Calculated properties

Calculations on Ni₇CuN₂ in P4/mmm with HSE12s yield a maximum spin magnetic moment on a single atom of 1.499 Bohr magnetons.